With HSE06 on r2SCAN+rVV10 geometries, we obtain for a free-standing (011) film of 8 cation layers cut from polar orthorhombic (Pca21) HfO2 (polar axis c, at -3% biaxial strain, bare) (remark: not checked against measurements; it may have no barrier to the lower form; only metastable; the k-mesh can miss a band edge) an electron affinity (from the bulk band edge, polarization's positive face) of 1.15 eV and an electron affinity (from the bulk band edge, polarization's negative face) of 2.82 eV. Calculations on a free-standing (100) film of 8 cation layers cut from monoclinic (P21/c) Hf0.5Zr0.5O2 (Hf and Zr in alternate planes, bare) with one-shot HSE06 on r2SCAN+rVV10 orbitals and geometries (remark: not checked against measurements; the k-mesh can miss a band edge) yield an electron affinity (from the bulk band edge, mean of both faces) of 3.10 eV. With one-shot HSE06 on r2SCAN+rVV10 orbitals and geometries, we obtain for an unsupported (100) nanosheet comprising 6 cationic layers of m-ZrO$_2$ (P21/c) (O → NH substitution, 2 per 28 Å² on each side) (remark: not checked against measurements; sensitive to the arrangement of H; the k-mesh can miss a band edge) an electron affinity (from the bulk band edge, mean of both faces) of 1.58 eV.